| compound | space group | theory | calculated E_gap [eV] |
|---|---|---|---|
| orthorhombic Sb3GaPAs3 | #25 | DFT (r2SCAN) | 0.00 |